DFT results

Compound & Case & Theory & Remark & Energy required to form the defect in charge state 0 [eV] \\
\hline
H2O impurity (one molecule, intact or as two OH) in amorphous InGaZnO4 from a 3 K/ps quench & at a site beside a void where it rests at charge 0 as two hydroxyls, with O bonded to Zn at 2.17 Å, In at 2.21 Å, Ga at 2.31 Å, and O bonded to Ga at 1.99 Å, In at 2.15 Å, Fermi level at the conduction band minimum, against water vapour & DD-PBE0 & a learned potential made the glass; not checked against measurements, and a related check on crystals missed; without dispersion; one site in one model & -0.85 \\